Computed values

Within LAK + Landauer transport, the fcc Ir(111)/Ir(111) interface with 12.1 × 10¹⁴ Cl atoms/cm² between the two sides (listed from the bottom up, close-packed rows parallel, the two leads twinned) (remark: the same calculation in r2SCAN missed its lab check on sharp joins of pure metals; an idealized interface; tunneling, so only an order of magnitude) is found to have a Sharvin-corrected specific resistance of 115 fΩ m², a mean electron reflectivity of 99.5 % and a Landauer conductance per unit area of 0.008622 ×10¹⁵ S/m². Within LAK + Landauer transport, the asymmetric 22° boundary between (10 -9 -1 7)- and (5 -11 6 7)-terminated grains of hcp Ru (remark: the same calculation in r2SCAN missed its lab check) is found to have a Sharvin-corrected specific resistance of 0.664 fΩ m², an average probability that an electron coming from the (10 -9 -1 7) grain is reflected of 50.8 %, an average probability that an electron coming from the (5 -11 6 7) grain is reflected of 52.0 % and a Landauer conductance per unit area of 0.7740 ×10¹⁵ S/m². the Σ57 (558)[1-10] symmetric tilt grain boundary in bcc W was studied in PBEsol + spin-orbit coupling + Landauer transport (remark: the same calculation in r2SCAN missed its lab check), where its Sharvin-corrected specific resistance equals 1.30 fΩ m², its mean electron reflectivity equals 50.6 % and its Landauer conductance per unit area equals 0.3882 ×10¹⁵ S/m².